Computed values

| Formula | Case | Functional | Remark | Result |
|---|---|---|---|---|
| Al-doped ZnO (P63mc, 2.08% of Zn sites substituted, 8.8×10²⁰ cm⁻³) | without spin-orbit coupling, periodic arrangement of neutral dopant atoms, undoped bulk r2SCAN cell dimensions | TASK on r2SCAN geometries | not checked against measurements | Fermi energy above the conduction band edge for jellium doping of the pure host to the same electron density 0.987 eV |
| Si-for-Te substitution in a freestanding 2H-phase MoTe₂ monolayer | - | hybrid DFT (HSE06) | such sites, shapes and spins missed their lab check | N_↑ − N_↓ (q = +1) 1 Bohr magnetons; minimum Si–Mo distance for defect charge +1 2.42 Å; Bader charge of Si for the defect in charge state +1 0.20 e; N_↑ − N_↓ (q = 0) 0.0 Bohr magnetons; minimum Si–Mo distance for defect charge 0 2.42 Å; Bader charge of Si for the defect in charge state 0 0.22 e |